First-principles data

With r2SCAN+rVV10, we obtain for C₈H₂₀N₂NiO₆ in P2₁/c, no. 14 a V_zz at the N nucleus of -6.54 ×10²¹ V/m², a N-site field-gradient asymmetry parameter of 0.46, a magnitude of C_Q(N) of 3.23 MHz, a highest nuclear quadrupole resonance frequency of nitrogen of 2.80 MHz, a V_zz at the Ni nucleus of -7.36 ×10²¹ V/m² and a Ni-site field-gradient asymmetry parameter of 0.43.
With DFT (r2SCAN), we obtain for La₂Pd₇Al₁₂ in P6̄, no. 174 a bulk resistivity times mean free path along the axis where the product is largest of 59.4 ×10⁻¹⁶ Ω m².
With r2SCAN+rVV10 shifted to the HSE06 gap, we obtain for C₁₃H₁₂BrN₃O₄ in Cc, no. 9 a refractive index in the long-wavelength limit of 1.78, a high-frequency relative permittivity of 3.18, a refractive index at 589 nm of 1.84, a long-wavelength refractive-index anisotropy of 0.279, a birefringence at 589 nm of 0.349 and a V_d of 16.
Calculations on RhAuIn₄ in P4/mmm, no. 123 with DFT (r2SCAN) yield an incompressibility of 90 GPa.
With hybrid DFT (HSE06), we obtain for KPHSe3 in C2/m a theoretical minimum direct band gap of 1.94 eV and a theoretical fundamental gap including spin–orbit effects of 1.82 eV.
With DFT (r2SCAN), we obtain for LaMg₂Ni in Cmcm, no. 63 a density of states at the Fermi energy of 0.61 per eV per atom.
With DFT (r2SCAN), we obtain for the 119Sn nuclear gamma resonance (NGR) spectrum of La₃Pd₄Sn₆ in Pnma, no. 62 an average isomer shift relative to CaSnO₃ or SnO₂ of 1.89 mm/s.
With DFT (r2SCAN), we obtain for ScRu3Al2 in Cmmm a reflectance trough wavelength of 520 nm and a reflectivity at the dip of 37 %.